Computed values

1. reaction Ti(CH3CH(CH3)O)3N* + H* → Ti(CH3CH(CH3)O)2N* + CH3CH(CH3)OH* on N/Ti-terminated TiN(100): rev-vdW-DF2 (remark: the saddle is only one stage's, and another may be higher; DFT didn't follow the whole path) breaking Ti-O bond distance at the TS 3.88 angstrom, oxygen-hydrogen distance in the activated complex (bond being formed) 0.99 angstrom, magnitude of the imaginary frequency at the transition state in the rigid-slab approximation 59 1/cm, net QTAIM charge on the adsorbate in the transition state -0.90 e, ZPE correction to the forward barrier 0.16 eV